DFT results

At the transition-state theory on r²SCAN+rVV10 level, an individual Mo adatom on a one-atom-thick Ag overlayer lattice-matched to its Mo(110) substrate (remark: not checked against measurements; the clean slab's structure differs between functionals; the added element's arrangement is assumed) shows a hop frequency per pathway in the easiest direction at 25 °C of 1.1e+09 s⁻¹, a hop frequency per pathway in the easiest direction at 100 °C of 4.7e+09 s⁻¹, a hop frequency per pathway in the easiest direction at 250 °C of 2.5e+10 s⁻¹ and a hop frequency per pathway in the easiest direction at 400 °C of 6.5e+10 s⁻¹.
According to transition-state theory on PBEsol with r²SCAN+rVV10's prefactor, a single Ru adatom on Cu(100) with Si in a quarter of its top layer (remark: not checked against measurements; the adatom is metastable, as it's lower once it enters or rearranges the surface; functionals disagree on its spin; the added element's arrangement is assumed) has a hop frequency per pathway in the easiest direction at 25 °C of 1.1e-15 s⁻¹, a hop frequency per pathway in the easiest direction at 100 °C of 3.7e-10 s⁻¹, a hop frequency per pathway in the easiest direction at 250 °C of 0.00078 s⁻¹ and a hop frequency per pathway in the easiest direction at 400 °C of 2.5 s⁻¹.
According to transition-state theory on r²SCAN+rVV10, a Ru adatom on O-covered Ru(0001) (θ = 0.25 ML) (remark: not checked against measurements; the adatom is metastable, as it's lower once it enters or rearranges the surface; the slab's magnetism may be an artefact; the added element's arrangement is assumed; the prefactor is assumed, and may be tenfold off) has a hop frequency per pathway in the easiest direction at 25 °C of 2500 s⁻¹, a hop frequency per pathway in the easiest direction at 100 °C of 240000 s⁻¹, a hop frequency per pathway in the easiest direction at 250 °C of 4.8e+07 s⁻¹ and a hop frequency per pathway in the easiest direction at 400 °C of 9.6e+08 s⁻¹.
According to transition-state theory on RPBE with r²SCAN+rVV10's prefactor, a single Mo adatom on Au(1 ML, pseudomorphic)/W(110) (remark: not checked against measurements; the added element's arrangement is assumed) has a hop frequency per pathway in the easiest direction at 25 °C of 2.2e+07 s⁻¹, a hop frequency per pathway in the easiest direction at 100 °C of 2.2e+08 s⁻¹, a hop frequency per pathway in the easiest direction at 250 °C of 3e+09 s⁻¹ and a hop frequency per pathway in the easiest direction at 400 °C of 1.3e+10 s⁻¹.